r2SCAN meta-GGA run on Li2MnP2 (I-42d) finished: largest atomic moment = 3.04 μB, magnetisation = 0.38 T, size of the spin polarisation at Fermi level = 100 %, lead of parallel spins over the best other order = 52 meV per magnetic atom
r2SCAN meta-GGA run on CaYbNi2H4 (P4/mmm) (remark: the magnetic order is undecided) finished: largest atomic moment = 0.11 μB, magnetisation = 0.00 T, size of the spin polarisation at Fermi level = 0.0 %, lead of parallel spins over the best other order = 0.0 meV per magnetic atom
r2SCAN meta-GGA run on BiCr3S6 (C2/m) finished: largest atomic moment = 2.79 μB, magnetisation = 0.50 T, lead of parallel spins over the best other order = 7 meV per magnetic atom
r2SCAN meta-GGA run on Li2NpS3 (Cmmm) finished: largest atomic moment = 2.92 μB, magnetisation = 0.00 T
r2SCAN meta-GGA run on Cs9Au2 (R-3) finished: largest atomic moment = 0.04 μB, magnetisation = 0.00 T, size of the spin polarisation at Fermi level = 0.0 %
r2SCAN+rVV10 run on BaCrTe2 (Cmcm) finished: largest atomic moment = 3.66 μB, magnetisation = 0.00 T, lead of parallel spins over the best other order = -46.7 meV per magnetic atom
DFT (PBE) run on La2Ge (I4/mcm) finished: largest atomic moment = 0.20 μB, magnetisation = 0.13 T, size of the spin polarisation at Fermi level = 16 %, lead of parallel spins over the best other order = -1 meV per magnetic atom
r2SCAN meta-GGA run on RbCr3As3 (P2_1/m) finished: largest atomic moment = 2.63 μB, magnetisation = 0.17 T, size of the spin polarisation at Fermi level = 69 %, lead of parallel spins over the best other order = -144 meV per magnetic atom